1. AuHg8As15 (Cm): r2SCAN+rVV10 elastic shear modulus 11 GPa, Young's modulus 29 GPa
2. Lu1 O3 Sm1 (Pnma): DFT (r2SCAN) elastic shear modulus 76 GPa, Young's modulus 196 GPa
3. Fe3 Ga1 Ni4 (P4/mmm): DFT (r2SCAN) elastic shear modulus 81 GPa, Young's modulus 213 GPa
4. NbCoAs (Pnma): DFT-PBEsol elastic shear modulus 91 GPa, Young's modulus 241 GPa
5. Ca1 Ir4 Y1 (F-43m): DFT (r2SCAN) elastic shear modulus 77 GPa, Young's modulus 204 GPa
6. ZrCoSi (Imm2): DFT (r2SCAN) elastic shear modulus 78 GPa, Young's modulus 201 GPa
7. Sn2SeS (Pmn21): r2SCAN+rVV10 elastic shear modulus 21 GPa, Young's modulus 52 GPa
8. Os2 Si2 U1 (I4/mmm): DFT (r2SCAN) elastic shear modulus 101 GPa, Young's modulus 258 GPa
9. Ca7CdHf12O32 (Cm): DFT (r2SCAN) elastic shear modulus 51 GPa, Young's modulus 136 GPa
10. åkermanite-type Ba2MnGe2O7: r2SCAN+U elastic shear modulus 32 GPa, Young's modulus 84 GPa
11. Bi6 In2 Sr5 (Pbam): r2SCAN+rVV10 elastic shear modulus 22 GPa, Young's modulus 53 GPa
12. pyrochlore Lu2Ru2O7: DFT (r2SCAN) elastic shear modulus 99 GPa, Young's modulus 258 GPa
13. La1 Na1 Pb2 (P4/mmm): DFT (r2SCAN) elastic shear modulus 24 GPa, Young's modulus 62 GPa
14. Ba3GaAs3 (Cmce): r2SCAN+rVV10 elastic shear modulus 21 GPa, Young's modulus 53 GPa
15. RhSn2 (I4/mcm): r2SCAN+rVV10 elastic shear modulus 58 GPa, Young's modulus 151 GPa
16. Fe2VSi (Fm-3m): DFT (r2SCAN) elastic shear modulus 131 GPa, Young's modulus 325 GPa
17. Ge3 Sr1 (I4/mmm): DFT (r2SCAN) elastic shear modulus 36 GPa, Young's modulus 87 GPa
18. Y2FeCrO6 (P21/c): r2SCAN+U elastic shear modulus 98 GPa, Young's modulus 253 GPa
19. Co1 Ni8 O16 Zn7 (R-3m): r2SCAN+U elastic shear modulus 86 GPa, Young's modulus 227 GPa
20. B3 BeTe: r2SCAN+rVV10 elastic shear modulus 43 GPa, Young's modulus 104 GPa
21. Ba2 S3 Zn1 (Pnma): r2SCAN+rVV10 elastic shear modulus 28 GPa, Young's modulus 72 GPa
22. murdochite-type Mg6MnO8: r2SCAN+U+rVV10 elastic shear modulus 117 GPa, Young's modulus 280 GPa
23. Mn2 Zn5 (C2/c): DFT (r2SCAN) elastic shear modulus 43 GPa, Young's modulus 112 GPa
24. chalcopyrite ZnSiAs2: r2SCAN+rVV10 elastic shear modulus 49 GPa, Young's modulus 121 GPa